DFT results

Ga2Mg2PN5 in No. 7 by r2SCAN+rVV10 → formation enthalpy -0.98 eV/atom
hafnium titanium oxide HfTi2O6 in No. 70 by r²SCAN → formation enthalpy -3.45 eV/atom
K8Ag2WS8 in C2 by r²SCAN → formation enthalpy -1.06 eV/atom
Sr5P2O2 in No. 135 by r²SCAN → formation enthalpy -2.02 eV/atom
BeSiO3 in No. 148 by r²SCAN → formation enthalpy -2.76 eV/atom
lutetium zirconium oxide Lu2ZrO5 in No. 119 by r²SCAN → formation enthalpy -3.68 eV/atom
lanthanum hafnium niobium oxide LaHfNbO5 in No. 84 by r²SCAN → formation enthalpy -3.15 eV/atom
calcium iron iridium silicide Ca2Fe3IrSi4 in No. 1 by r²SCAN → formation enthalpy -0.51 eV/atom